Computed values

We ran r²SCAN on Ba₂SrMg in P4/mmm, tetragonal and found that its a-axis lattice constant is 4.391 angstrom and its unit-cell edge length c is 10.81 angstrom.
We ran PBEsol+DMFT on CaIrFeGe₂ in I-4m2, tetragonal and found that its largest long-lived d-shell local moment in the paramagnetic state is 0.825 μB, its max. d-shell μ_inst is 1.888 μB and its quasiparticle mass renormalization is 1.726.
We ran N12 on a N-on-O substitution (4-fold site) in Ti₃O₄ in I4/mmm, tetragonal (1-in-20 replacement) (remark: doubtful: it includes the strain energy of another functional's geometry) and found that its substitution energy E_sub is 2.51 eV.
We ran r²SCAN+rVV10 on a 2D slab of FeNiSe₄ in C2/m, monoclinic (2 ML) and found that its cleaving energy is 0.49 J/m2.
We ran r²SCAN+D3(BJ)-ATM on a sheet of LiInI4O12 in P-1 (2 layers) and found that its cleaving energy is 0.54 J/m2.
We ran r²SCAN+rVV10 on a 2D slab of PtSn₂Nb₂S₁₀ in Cm, monoclinic (1 layer thick) and found that its ΔHf is -0.72 eV/atom.
We ran GGA-PBEsol on a neutral interstitial H atom in Sc₅Ir₃ in P6₃/mcm, hexagonal (cell size N_atoms = 32) and found that its DOS near EF (about ±0.4 eV) is 0.761 states/eV per atom.
When the (10-10) facet of ZrNiGe in P6₃mc, hexagonal (slab thickness = 3.5 Å) is calculated with HSEsol, the electron work function is 4.61 eV.